First-principles data

Q: What does optB88-vdW give for the (10$\bar{1}$0) surface plane of IrLuSn in P$\bar{6}$2m (19.3 Å thick film) (remark: doubtful)?
A: The mean density of states in a window of roughly ±0.2 eV centred on E$_F$ is 0.639 states/eV per atom.

Q: What does HSE06+D3(BJ) give for NiSe$_6$Ta$_2$ in C2/m?
A: The mean density of states in a window of roughly ±0.2 eV centred on E$_F$ is 0.146 states/eV per atom.

Task: estimate the PBEsol result for the (11-20) surface of Ru3Ir2Ni in P3m1 (4.0 Å film).
Answer: mean density of states in a window of roughly ±0.2 eV centred on E$_F$ 1.788 states/eV per atom

Task: estimate the WC result for a (0001) film of EuHg3 (about 8 Å thick) (remark: not the ground state).
Answer: mean density of states in a window of roughly ±0.2 eV centred on E$_F$ 1.015 states/eV per atom, spin polarization around the Fermi energy 29.42 % and maximum local spin moment 6.847 Bohr magnetons

Q: What does LDA give for the (11$\bar{2}$0) surface plane of BiPSc$_2$ in R3m (7.4 Å thick film)?
A: The mean density of states in a window of roughly ±0.2 eV centred on E$_F$ is 0.639 states/eV per atom.

Task: estimate the HSE06 result for the (001) surface plane of GaGeMn in I4/mmm (11.5 Å thick film).
Answer: mean density of states in a window of roughly ±0.2 eV centred on E$_F$ 0.264 states/eV per atom, spin polarization around the Fermi energy -1.07 % and maximum local spin moment 3.653 Bohr magnetons

Q: What does PBEsol give for the (101) surface plane of Cu$_4$Ni in I4/mmm (7.4 Å thick film)?
A: The mean density of states in a window of roughly ±0.2 eV centred on E$_F$ is 0.703 states/eV per atom.

Task: estimate the LDA result for the (110) surface plane of CoLaP$_2$Pd in P4/nmm (8.2 Å thick film).
Answer: mean density of states in a window of roughly ±0.2 eV centred on E$_F$ 0.674 states/eV per atom

Task: estimate the r2SCAN result for the (100) surface plane of Se$_3$SiY$_4$ in I4/mmm (11.4 Å thick film).
Answer: mean density of states in a window of roughly ±0.2 eV centred on E$_F$ 0.316 states/eV per atom

Task: estimate the HSE06 result for the (110) surface plane of MgNiSc$_2$ in P4/mmm (4.5 Å thick film).
Answer: mean density of states in a window of roughly ±0.2 eV centred on E$_F$ 0.757 states/eV per atom

Task: estimate the PBEsol result for the (11$\bar{2}$0) surface plane of CaO$_4$Pu in R$\bar{3}$m (5.8 Å thick film) (remark: doubtful).
Answer: mean density of states in a window of roughly ±0.2 eV centred on E$_F$ 0.681 states/eV per atom and spin polarization around the Fermi energy 100 %

Q: What does BEEF-vdW give for Al$_5$Ni$_3$Pt$_2$ in P4/mmm?
A: The mean density of states in a window of roughly ±0.2 eV centred on E$_F$ is 0.382 states/eV per atom.